{"compound": "marcasite-type nickel diarsenide", "system": "(001) face, 5.4-Å-thick slab", "method": "r²SCAN", "average nearest-neighbor distance ⟨d_NN⟩ [Å]": 2.270, "slab thickness between the outermost nuclei [Å]": 3.495, "minimum nearest-neighbour distance [Å]": 2.249}
{"compound": "Ti2CO", "space_group": "R-3m, No. 166", "system": "(11-20) face, 7.5-Å-thick slab", "method": "GGA-PBEsol", "average nearest-neighbor distance ⟨d_NN⟩ [Å]": 2.036, "slab thickness between the outermost nuclei [Å]": 6.080, "minimum nearest-neighbour distance [Å]": 1.998}
{"compound": "ordered Mg0.5Cd0.5Te", "space_group": "R3m, No. 160", "system": "(11-20) face, 6.9-Å-thick slab", "method": "r²SCAN", "average nearest-neighbor distance ⟨d_NN⟩ [Å]": 2.761, "slab thickness between the outermost nuclei [Å]": 5.015, "minimum nearest-neighbour distance [Å]": 2.730}
{"compound": "white tin (elemental tin)", "system": "(100) face, 11.9-Å-thick slab", "method": "GGA-PBE", "average nearest-neighbor distance ⟨d_NN⟩ [Å]": 3.009, "slab thickness between the outermost nuclei [Å]": 8.943, "minimum nearest-neighbour distance [Å]": 3.009}
{"compound": "TaMoN2", "space_group": "P-3m1", "system": "(10-10) surface, 10.0 Å film", "method": "GGA-PBE", "average nearest-neighbor distance ⟨d_NN⟩ [Å]": 2.146, "slab thickness between the outermost nuclei [Å]": 8.800, "minimum nearest-neighbour distance [Å]": 2.097}
{"compound": "AlGaO3", "space_group": "R3c, No. 161", "system": "(11-20) face, 7.3-Å-thick slab", "method": "DFT-LDA", "average nearest-neighbor distance ⟨d_NN⟩ [Å]": 1.834, "slab thickness between the outermost nuclei [Å]": 6.764, "minimum nearest-neighbour distance [Å]": 1.744}
{"compound": "titanium digermanide (TiGe2)", "system": "(001) surface slab, t ≈ 11 Å, outermost Ti atoms replaced with Si", "method": "GGA-PBEsol", "average nearest-neighbor distance ⟨d_NN⟩ [Å]": 2.575, "z_max − z_min of the atomic positions [Å]": 9.274, "separation between a replacement atom and the closest atom in the rest of the thin film [Å]": 2.479}
{"compound": "BiSbTe3", "space_group": "C2/m, No. 12", "system": "two-dimensional crystal, 2L", "method": "PBE+D3(BJ)", "average nearest-neighbor distance ⟨d_NN⟩ [Å]": 3.033, "z_max − z_min of the atomic positions [Å]": 17.56, "average layer spacing d_avg [Å]": 10.09}
{"compound": "HfTeS2", "space_group": "P2_1/m, No. 11", "system": "two-dimensional crystal, 2L", "method": "PBE+D3(BJ)", "average nearest-neighbor distance ⟨d_NN⟩ [Å]": 2.578, "z_max − z_min of the atomic positions [Å]": 16.01, "average layer spacing d_avg [Å]": 9.378}
{"compound": "NiCdZnSn", "space_group": "P3m1, No. 156", "system": "(11-20) face, 6.3-Å-thick slab", "method": "GGA-PBEsol", "average nearest-neighbor distance ⟨d_NN⟩ [Å]": 2.490, "slab thickness between the outermost nuclei [Å]": 4.527, "minimum nearest-neighbour distance [Å]": 2.409}
{"compound": "Ga3PAsSb", "space_group": "P3m1, No. 156", "system": "(11-20) face, 8.1-Å-thick slab", "method": "GGA-PBEsol", "average nearest-neighbor distance ⟨d_NN⟩ [Å]": 2.422, "slab thickness between the outermost nuclei [Å]": 7.221, "minimum nearest-neighbour distance [Å]": 2.327}
{"compound": "B2 FeCo", "space_group": "Pm-3m, No. 221", "system": "(110) face, 7.9-Å-thick slab", "method": "GGA-PBEsol", "average nearest-neighbor distance ⟨d_NN⟩ [Å]": 2.378, "slab thickness between the outermost nuclei [Å]": 5.987, "minimum nearest-neighbour distance [Å]": 2.330}
{"compound": "Zr2Fe", "space_group": "I4/mcm", "system": "(101) surface, 6.3 Å film", "method": "r²SCAN", "average nearest-neighbor distance ⟨d_NN⟩ [Å]": 2.506, "slab thickness between the outermost nuclei [Å]": 4.652, "minimum nearest-neighbour distance [Å]": 2.462}
{"compound": "Pt2NiCuAl5", "space_group": "P3m1, No. 156", "system": "(11-20) face, 6.1-Å-thick slab", "method": "GGA-PBEsol", "average nearest-neighbor distance ⟨d_NN⟩ [Å]": 2.425, "slab thickness between the outermost nuclei [Å]": 4.435, "minimum nearest-neighbour distance [Å]": 2.354}
{"compound": "gallium(III) antimonide (GaSb)", "space_group": "I-4m2, No. 119", "system": "(100) face, 5.4-Å-thick slab", "method": "GGA-PBEsol", "average nearest-neighbor distance ⟨d_NN⟩ [Å]": 2.884, "slab thickness between the outermost nuclei [Å]": 3.450, "minimum nearest-neighbour distance [Å]": 2.884}
{"compound": "TaNbC2", "space_group": "R-3m", "system": "(010) surface, 9.4 Å film", "method": "GGA-PBEsol", "average nearest-neighbor distance ⟨d_NN⟩ [Å]": 2.155, "slab thickness between the outermost nuclei [Å]": 7.875, "minimum nearest-neighbour distance [Å]": 2.073}
{"compound": "ordered In0.6Al0.4As0.4Sb0.6", "space_group": "R3m, No. 160", "system": "(11-20) face, 6.7-Å-thick slab", "method": "GGA-PBE", "average nearest-neighbor distance ⟨d_NN⟩ [Å]": 2.659, "slab thickness between the outermost nuclei [Å]": 5.321, "minimum nearest-neighbour distance [Å]": 2.445}
{"compound": "Cd4SSeTe2", "space_group": "Cm", "system": "(010) surface, 4.4 Å film", "method": "GGA-PBEsol", "average nearest-neighbor distance ⟨d_NN⟩ [Å]": 2.565, "slab thickness between the outermost nuclei [Å]": 3.029, "minimum nearest-neighbour distance [Å]": 2.455}
{"compound": "cotunnite strontium difluoride", "system": "(001) face, 14.8-Å-thick slab", "method": "GGA-PBEsol", "average nearest-neighbor distance ⟨d_NN⟩ [Å]": 2.418, "slab thickness between the outermost nuclei [Å]": 13.48, "minimum nearest-neighbour distance [Å]": 2.373}
{"compound": "MgSnCTe", "system": "(11-20) film, about 8 Å thick (on the ordered crystal's own axes), with S for the outermost Te", "method": "GGA-PBE", "average nearest-neighbor distance ⟨d_NN⟩ [Å]": 2.270, "z_max − z_min of the atomic positions [Å]": 6.335, "separation between a replacement atom and the closest atom in the rest of the thin film [Å]": 2.446}
{"compound": "gamma''-iron mononitride", "system": "(110) face, 7.5-Å-thick slab", "method": "GGA-PBE", "average nearest-neighbor distance ⟨d_NN⟩ [Å]": 1.791, "slab thickness between the outermost nuclei [Å]": 6.111, "minimum nearest-neighbour distance [Å]": 1.750}
{"compound": "palladium diphosphide (PdP2)", "space_group": "C2/c, No. 15", "system": "(001) face, 5.0-Å-thick slab", "method": "GGA-PBEsol", "average nearest-neighbor distance ⟨d_NN⟩ [Å]": 2.239, "slab thickness between the outermost nuclei [Å]": 3.635, "minimum nearest-neighbour distance [Å]": 2.194}
{"compound": "ordered Al0.75In0.25P0.5Sb0.5", "space_group": "Cm, No. 8", "system": "(010) face, 10.6-Å-thick slab", "method": "GGA-PBE", "average nearest-neighbor distance ⟨d_NN⟩ [Å]": 2.467, "slab thickness between the outermost nuclei [Å]": 9.289, "minimum nearest-neighbour distance [Å]": 2.319}
{"compound": "InAlN2", "space_group": "Pmn21", "system": "(010) surface, 11.8 Å film", "method": "GGA-PBE", "average nearest-neighbor distance ⟨d_NN⟩ [Å]": 1.962, "slab thickness between the outermost nuclei [Å]": 10.63, "minimum nearest-neighbour distance [Å]": 1.877}
{"compound": "WSSe", "space_group": "R3m, No. 160", "system": "two-dimensional crystal, 4L", "method": "PBE+D3(BJ)", "average nearest-neighbor distance ⟨d_NN⟩ [Å]": 2.454, "z_max − z_min of the atomic positions [Å]": 22.07, "average layer spacing d_avg [Å]": 6.268}
{"compound": "AgCuAl", "space_group": "R3m, No. 160", "system": "(11-20) face, 5.7-Å-thick slab", "method": "GGA-PBE", "average nearest-neighbor distance ⟨d_NN⟩ [Å]": 2.519, "slab thickness between the outermost nuclei [Å]": 4.332, "minimum nearest-neighbour distance [Å]": 2.439}
{"compound": "ordered GeS0.5Se0.25Te0.25", "space_group": "Pm, No. 6", "system": "two-dimensional crystal, 2L", "method": "rev-vdW-DF2", "average nearest-neighbor distance ⟨d_NN⟩ [Å]": 2.503, "z_max − z_min of the atomic positions [Å]": 8.229, "average layer spacing d_avg [Å]": 5.340}
{"compound": "InAl2N3", "space_group": "P3m1", "system": "(11-20) surface, 9.8 Å film", "method": "GGA-PBE", "average nearest-neighbor distance ⟨d_NN⟩ [Å]": 1.905, "slab thickness between the outermost nuclei [Å]": 8.814, "minimum nearest-neighbour distance [Å]": 1.788}
{"compound": "lithium orthotellurate (Li6TeO6)", "space_group": "R-3, No. 148", "system": "(10-11) face, 5.0-Å-thick slab", "method": "GGA-PBE", "average nearest-neighbor distance ⟨d_NN⟩ [Å]": 1.895, "slab thickness between the outermost nuclei [Å]": 3.410, "minimum nearest-neighbour distance [Å]": 1.861}
{"compound": "FeCoNi", "space_group": "P2/m, No. 10", "system": "(001) face, 12.2-Å-thick slab", "method": "GGA-PBE", "average nearest-neighbor distance ⟨d_NN⟩ [Å]": 2.438, "slab thickness between the outermost nuclei [Å]": 10.17, "minimum nearest-neighbour distance [Å]": 2.417}
{"compound": "L21 Co2FeAl", "system": "(110) face, 4.0-Å-thick slab", "method": "GGA-PBEsol", "average nearest-neighbor distance ⟨d_NN⟩ [Å]": 2.341, "slab thickness between the outermost nuclei [Å]": 2.330, "minimum nearest-neighbour distance [Å]": 2.300}
{"compound": "GaAlAs2", "space_group": "C2", "system": "(100) surface, 8.1 Å film", "method": "GGA-PBE", "average nearest-neighbor distance ⟨d_NN⟩ [Å]": 2.467, "slab thickness between the outermost nuclei [Å]": 6.623, "minimum nearest-neighbour distance [Å]": 2.448}